Ca impurity at the Σ9 (114)[1-10] symmetric tilt grain boundary in body-centered cubic Mo, area per solute atom of 0.84 nm² by PBEsol (remark: only its sign in r2SCAN was checked against measurements) -> Rice-Wang change in the work of separation per solute atom (negative if embrittling) (solute at its most stable site on either fracture surface) -2.03 eV
Ge dopant at the fcc-Cu Σ17[001](410) STGB, area per solute atom of 0.79 nm² by r2SCAN (remark: only its sign was checked against measurements) -> Rice-Wang change in the work of separation per solute atom (negative if embrittling) (solute at its most stable site on either fracture surface) -0.60 eV, change in the work of separation per area (solute at its most stable site on either fracture surface) -0.12 J/m²